Ga2Al2N2AsP (P2) / GGA-PBE (remark: doubtful) / mean density of states in a window of roughly ±0.4 eV centred on E_F 0.089 states/eV per atom
ordered In0.5Al0.5Sb (R3m) / PBE0@PBE / calculated widest band gap in the vicinity of the Fermi level 1.891 eV / calculated highest occupied to lowest unoccupied eigenvalue gap 1.891 eV